When the reaction of HF with SiF₃(CH₂Cl) in water to give CH₃Cl and SiF₄ (1 M in pure H2O, no dissociation, no explicit solvent waters) is calculated with ωB97M-V/C-PCM//B3LYP-D4 (remark: checked against only a few measurements), the free-energy change ΔG from reactants to products at 25 °C is -127.8 kJ/mol.
When gaseous Rh(OH)2F4 is calculated with ωB97M-V//ωB97X-D3(BJ) (remark: the doublet is spin-contaminated, so the true gap may be twice this), the doublet–quartet energy difference E(doublet) − E(quartet) is 6.3 kJ/mol.
When a Zn atom (bonded to 4 O; 2.64 Å from the defect) at interstitial H (charge +1; as a hydroxyl; nearest metals In at 2.5 Å, Zn at 2.5 Å, Zn at 2.6 Å, Zn at 2.8 Å and Zn at 2.8 Å) in a-In-Zn-O (cation ratio In:Zn = 1:5) is calculated with LAK on r²SCAN geometries (remark: such values missed their lab check; a learned potential made the glass; includes a lasting rearrangement of the glass), the ⁶⁷Zn quadrupole coupling constant (C_Q) is 23.6 MHz.
When the reaction Si-O + NH3 → Si-NH2 + H-O of one molecule with one Si-O bond in amorphous La2Si2O7 (at one 1.61 Å bond picked as typical, with the attacked Si bonded to 4 O, and the leaving O to 1 Si and 2 La at angles of 95° and 139° to the bond, at the transition state) is calculated with r²SCAN+rVV10 (remark: a learned potential made the glass; other bonds change too; the attacked bond doesn't fully break), the imaginary vibrational frequency with the remaining glass atoms frozen is 721 cm-1, the d(Si–O) between the attacked and leaving atoms is 1.72 Å, the Si(attacked)–N(molecule) distance is 2.13 Å, the N(molecule)–H(transferred) distance is 1.44 Å and the distance d(O–H) between the leaving and transferred atoms is 1.10 Å.
When the reaction 1/2 [ScBr3]2(g) + 5/4 Si2H6(g) → ScSi(s) + 3/2 SiBr2(g) + 15/4 H2(g) is calculated with ωB97M(2) with measured sublimation enthalpies and rev-vdW-DF2's formation energy of the solid (remark: the same calculation in ωB97M-V missed its lab check), the 298 K reaction enthalpy is 3.05 eV.
When Mg(OH)(CH3COCHCOCH3) + e⁻ → Mg(OH) + [CH3COCHCOCH3]⁺ (rearranged) + 2 e⁻, gas phase (acac: acetylacetonato) is calculated with r²SCAN-D4//ωB97X-D3(BJ) (remark: not checked against measurements), the 0 K thermochemical threshold energy is 13.46 eV.
When the reaction Sc(PMe3)2* + 3 F* → Sc vacancy + ScF3(PMe3)2(g) at a top Sc atom (originally bonded to 6 F) on ScF₃(100) surface at a six-coordinate site (surface unit cell of 1.62 nm²) is calculated with r²SCAN+rVV10 (remark: not checked against measurements; a state may be metastable; includes a rearrangement of the surface; the vacancy's form may be peculiar to r2SCAN+rVV10), the desorption energy of the etching product is 3.65 eV.
We ran r²SCAN+rVV10 on a shorted capacitor of polar (Pca21) Hf0.5Zr0.5O2 (001) between Si-ended CoSi2(001) electrodes (8 cation planes thick, ordered alloy, fluorite-type CoSi2 strained to fit the film, abrupt single-domain model, polarization counted from cubic fluorite, with 1/2 O removed for each outermost cation at its top interface, polarized away from the top interface) (remark: not checked against measurements; the electrode is strained by up to 5.1%; includes any change in the interface's reconstruction) and found that its energy relative to the stoichiometric interface (O₂ reference at 0 K, uncorrected) is 4.56 eV per O removed.
We ran r²SCAN+rVV10 on a gain peak (mostly the scissor of CH2 bonded to C and Mo) in the infrared difference spectrum (after less before, reacting groups only, field normal to the surface, 20 cm-1 line width) of the step O-MoCl4* + BEt3 → O-MoEtCl3* + BEt2Cl (earlier: MoCl5 binds at O-H and loses Cl as HCl) on (101)-oriented alpha-cristobalite SiO₂ with 4.9 Q3 Si-OH surface sites per nm² (1.6 nm² supercell) (remark: such values missed their lab check in r2SCAN+rVV10; the product may have lower forms) and found that its harmonic frequency ω is 1444 cm-1.
We ran HSE06 on r²SCAN geometries on an O atom (bonded to 4 In; 3.61 Å from the defect) at an O vacancy (charge +2; the missing O was bonded to 4 In; nearest metals In at 2.2 Å, In at 2.5 Å, In at 2.6 Å, In at 2.7 Å and In at 3.1 Å) in a-InGaZnO (In:Ga:Zn = 3:1:1) (remark: such values missed their lab check; a learned potential made the glass) and found that its ¹⁷O quadrupolar coupling constant C_Q is -4.34 MHz.
When Zn₀.₆₇Mg₀.₃₃O with 12.5% cation-site Al doping compensated by 6.25% cation-site vacancies in the layered-hexagonal (h-BN-type) phase, layers held planar (zero external stress, random alloy modelled by one Zn₂₃Mg₁₆Al₆O₄₈ SQS) is calculated with r²SCAN+rVV10, the V per cation is 21.46 Å^3 and the c/a ratio is 1.247.
When the band of the O-C stretch of CH3 bonded to O (the lower in wavenumber of 2 such; one mode per cell) at the reacting site after the step Si-H* + Hf(OMe)4 → Si-Hf(OMe)3* + MeOH on Si(100)-(2×1), with one H on each dimer atom (1.2 nm² cell) is calculated with r²SCAN+rVV10 (remark: the product may have lower forms), the harmonic frequency ω is 1164 cm-1 and the harmonic wavenumber ν̃ of the deuterated analogue (D instead of H) is 1164 cm-1.
We ran harmonic transition-state theory on rev-vdW-DF2 on the reaction Co(tmeda)Cl2* → Co(CH3N(CH3)CH2CHN(CH3)CH3)Cl2* + H* on Co(0001) (tmeda: tetramethylethylenediamine) (remark: this method missed its lab check on barriers; the barrier may be far too high, as the path may not begin at the reactant's lowest pose; it probably has a faster way to split; further bonds break past the saddle) and found that its log10 of the site-normalized backward rate constant in s⁻¹ at unit coverages, 300 °C is -3.6 and its log10 of the reactive sticking probability at 300 °C is -2.4.
When the removal of one surface atom as Ti(g) on initially clean TiN(100) after adsorption of 11.2 S atoms per nm² (surface unit cell of 0.71 nm²) is calculated with RPBE//r²SCAN+rVV10 (remark: not checked against measurements; a rebuilt layer, which a real surface needn't reach; an upper bound), the removal energy of the most easily removed site found, with surface species providing any ligands is 9.40 eV.
We ran DLPNO-CCSD(T)/CBS//B3LYP-D4 plus ωB97M-V/SMD solvation on neutral Si–O bond hydrolysis in Si(OSiH₃)(OH)₂–OSiH₃ (SiO₂ cluster model) in water (cluster-continuum, 1 added explicit waters, pure H2O, addition–elimination via an adduct) (remark: this method missed its lab check; the change with temperature is unreliable) and found that its lg(k/s⁻¹) per bond from Eyring theory in pure H2O at 80 °C is -6.8 and its lg(k/s⁻¹) per bond from Eyring theory in pure H2O at 160 °C is -4.9.
We ran r²SCAN+rVV10 on WF6 adsorbed on bare monoclinic WO3(001) (coverage 0.92 per nm², intact) (remark: not checked against measurements) and found that its adsorption energy E_ads (negative = exothermic) is -0.69 eV.
We ran PBE0-D3(BJ) on r²SCAN+rVV10 geometries on the reaction Ge-Se + CH3OH → Ge-OCH3 + H-Se of one molecule with one Ge-Se bond in amorphous-phase GeSe (on average for 3 bonds taken as representative) (remark: barely checked against measurements; a learned potential made the glass; probably about 0.2 eV too low, to judge by coupled cluster on molecules; many such bonds gave no path; at some sites a higher saddle may lie on the way; at some sites it includes a lasting rearrangement of the glass) and found that its energy of the transition state with respect to the separated reactants (free molecule and glass) is 2.40 eV.
When the aqueous cleavage of the Si-Ge bond of SiH2(GeH3)-GeH3 (a cluster model of SiGe) by OH⁻ (6 further explicit waters, etchant at 1 mol/L, associative path) is calculated with r²SCAN-D4/SMD//B3LYP-D4 (remark: this method missed its lab check; ωB97M-V's barriers for Ge and SiGe are far above those from measured etch rates), the effective activation Gibbs energy at 25 °C (maximum rise above the lowest preceding minimum, reactants included) is 54.6 kJ/mol and the common logarithm of the transition-state theory (TST) rate per bond per second in 1 molar etchant at 25 °C is 3.2.
We ran r2SCAN meta-GGA on a free-standing 0.59 nm diameter [111] nanowire of Mo3Si (Pm-3n) (16 atoms per repeat, as Mo12Si4) (remark: not checked against measurements; magnetic here, unlike the bulk, perhaps spuriously) and found that its per-atom excess energy E_exc vs. bulk (0 K) is 1.856 eV per atom and its excess energy per unit nominal surface area at 0 K is 3.02 J m⁻².
When the gas-phase dissociative ionization e⁻ + Zr(OMe)4(OMe2) → Zr(OMe)3(OMe2) + OCH3⁺ (rearranged) + 2 e⁻ is calculated with B2GP-PLYP-D3(BJ)//ωB97X-D3(BJ) (remark: not checked against measurements), the 0 K thermochemical threshold energy is 12.10 eV.
When Nb replacing C in Si₂CN₄ (Aea2) (μ_i = μ_i(pure element) for every species) is calculated with HSE06 hybrid DFT (remark: a hybrid suits this metal reservoir poorly; not checked against measurements), the formation energy (E_F = E_g/2) is 1.37 eV, the thermodynamically stable charge state at E_F = E_VBM + E_g/2 is 1 e, the formation energy E_f of the defect with charge +2 for a Fermi level at the top of the valence band is -1.91 eV, the formation energy E_f of the defect with charge +1 for a Fermi level at the top of the valence band is -1.52 eV, the formation energy E_f of the defect with charge -1 for a Fermi level at the top of the valence band is 5.06 eV and the formation energy E_f of the defect with charge -3 for a Fermi level at the top of the valence band is 14.00 eV.
We ran CCSD(T)//ωB97X-D3(BJ) on the bimolecular gas-phase insertion step GeH₂ + SiHCl₃ → GeH₂ClSiHCl₂ (remark: the same calculation in ωB97M-V missed its lab check on activation energies; its basis overbinds saddles with such heavy atoms, so the barrier is probably too low) and found that its singlet TS enthalpy relative to isolated reactants (T = 298 K) is 11.5 kJ/mol.
We ran r2SCAN meta-GGA on a Ga atom (bonded to 4 O at 1.84 to 1.89 Å) in a-Ga-Zn-O (cation ratio Ga:Zn = 1:2) (defect-free, melt-quenched sample 4) (remark: such values missed their lab check; a learned potential made the glass; the sign means little, as η is near 1) and found that its ⁷¹Ga NMR quadrupolar coupling parameter C_Q is -11.9 MHz and its η (EFG) is 0.99.
When the reaction Si-H + CH3OH → Si-OCH3 + H2 of one molecule with one Si-H bond in a-Si:H with 10 at.% H (H₁₂Si₁₀₈ model) (for a typical Si–H bond of 1.5 Å, d(Si–H) = 1.50 Å and d(Si–Si) = 2.33, 2.35, 2.48 Å at the attacked Si, departing H coordinated to 1 Si) is calculated with r²SCAN+rVV10 (remark: a learned potential made the glass; other bonds change too; some cells of the glass have a lower form; the highest of 2 saddles), the ZPE correction to the TS energy (relative to the gas-phase molecule and the empty glass) is 0.00 eV.
When a surface Zn atom (bonded to 3 S, and to Cl of the adsorbate; 0.3 Å below the adsorbate-free surface's top heavy atom) beside intact adsorbed SiMe3Cl on bare zinc-blende ZnS(110) (adsorbed at a surface density of 0.82 × 10¹⁴ per cm²) is calculated with HSE06 ΔSCF on r²SCAN+rVV10 geometries (remark: its lab check passed, but had no case like this), the Zn 2p3/2 binding energy shift relative to the substrate peak is 0.06 eV.
When W replacing Hf neighboring Ga replacing Hf in HfZrO₄ (Pc) (polar orthorhombic phase, Hf and Zr in alternate (001) planes, charge -2, spin 3/2, about C1 symmetry, nucleus: Zr with 7 O at 2.04 to 2.25 Å, 3.43 Å from the atom with the most spin) is calculated with DD-PBE0 on HSE06 geometries (remark: not checked against measurements; the sign means little, as η is near 1), the ⁹¹Zr quadrupole coupling constant C_Q is -14.8 MHz.
We ran ωB97X-D3(BJ) on the reactant complex of the gas-phase protolysis ScBr3 + CH3C(O)OH → Sc(CH3C(O)O)Br2 + HBr (singlet) and found that its molar entropy at 298 K and 1 bar referenced to the isolated reactants is -160.6 J/(mol K) and its net charge of the first reactant fragment from Hirshfeld population analysis is -0.26 e.
When outward migration of nitrogen at the Ru(101̄5) stepped surface (1.0 N/nm², subsurface (≤ 2.15 Å deep) → surface, most stable site of each) is calculated with RPBE + harmonic transition-state theory on rescaled rev-vdW-DF2 geometries and vibrations (remark: the same calculation in rev-vdW-DF2 missed its lab check; almost no barrier, so only a formal rate), the decadic logarithm of the 200 °C rate coefficient in s⁻¹ is 13.0, the decadic logarithm of the 300 °C rate coefficient in s⁻¹ is 13.0 and the decadic logarithm of the 400 °C rate coefficient in s⁻¹ is 13.0.
When a Ti vacancy defect neighboring an interstitial C atom in TiSi (Pnma) (in a hole beside the vacant site) is calculated with r2SCAN meta-GGA, the point-defect relaxation volume from a 192-site supercell calculation is 2.9 Å^3, the shortest defect–Si distance is 1.89 Å, the distance from the C defect atom to the center of the vacant site is 2.90 Å and the Bader charge of the C defect atom is -2.41 e.
When a short-circuited TiN(111)/Al₀.₆₇Sc₀.₃₃N(0001)/TiN(111) capacitor with a wurtzite film and Ti-terminated electrodes (8 cation planes thick, ordered alloy with zigzag chains of the rarer cation, rock-salt TiN strained to fit the film, abrupt single-domain model, polarized from bottom to top, with one added H atom in the layer of cation plane 3 from the bottom, one per 55 Å², neutral cell) is calculated with LDA on r²SCAN+rVV10 geometries (remark: not checked against measurements; the electrode is strained by up to 5.6%), the hydrogen insertion energy referenced to H₂ at 0 K, uncorrected is 1.31 eV.
When borosilicate glass B-O scission by H₂F₃⁻ (aqueous, cluster model B(OH)F-OSi(OH)₃) (explicit solvation by 3 further H2O, 1 mol dm⁻³ etchant, by an associative mechanism) is calculated with ωB97M-V/SMD//B3LYP-D4 (remark: this method missed its lab check; rough, as its top isn't a saddle), the gas-phase electronic contribution to the activation free energy at 25 °C is 12.2 kJ/mol, the contribution of implicit solvation to the free energy of activation at 25 °C is 34.3 kJ/mol, the ΔZPVE term in ΔG‡ (25 °C) is -4.9 kJ/mol, the ΔH‡_thermal (25 °C, excl. ZPE) is 2.1 kJ/mol and the entropic component of the activation free energy (−TΔS, 25 °C) is -4.1 kJ/mol.
When Er-doped polar orthorhombic HfO₂ (Pca2₁) with Er on 6.25% of cation sites and charge-compensating vacancies on 1.56% of O sites (0% biaxially strained (111) film, disorder represented by a single Hf₃₀Er₂O₆₃ SQS, concerted polarization flip along the tetragonal pathway) is calculated with DFT (PBEsol) (remark: the same calculation in r2SCAN+rVV10 missed its lab check; real films switch at far lower fields), the forward-switching intrinsic E_c, from the steepest gradient of the energy–polarization path is 14.3 MV/cm and the E_c,int from the path's maximum slope, backward direction is 13.0 MV/cm.